We ran DFT (r2SCAN) on Ta at the (11-21)[1-100] symmetric tilt grain boundary in hcp Ru (one solute atom per 0.84 nm²) (remark: not checked against measurements; the host has moments that may be an artifact) and found that its free-surface segregation energy from a substitutional site in bulk Ru (negative if bound) (solute at its most stable site on either fracture surface) is -0.48 eV.